First-principles data

Within DFT-r2SCAN, a (100) slab of tetragonal Ta3B2 (space group P4/mbm) (9.3 Å thick film) is found to have a D(E) averaged from about 0.2 eV below to about 0.2 eV above E_F of 0.478 states/eV per atom.

A (111)-oriented film of Au (≈13 Å thick, Au → Al substitution at the outermost Au sites) was studied in DFT-PBEsol (remark: doubtful), where its D(E) averaged from about 0.2 eV below to about 0.2 eV above E_F equals 0.247 states/eV per atom.

Within vdW-DF-cx, cubic Al (space group Fm-3m) is found to have a D(E) averaged from about 0.2 eV below to about 0.2 eV above E_F of 0.392 states/eV per atom and an average v_F of 15.01 10⁵ m/s.

Within vdW-DF2, orthorhombic NiSi (space group Pmmn) (remark: doubtful: it relaxed to a cell whose proportions differ from the given one's by over 8%) is found to have a D(E) averaged from about 0.2 eV below to about 0.2 eV above E_F of 0.333 states/eV per atom and an average v_F of 5.578 10⁵ m/s.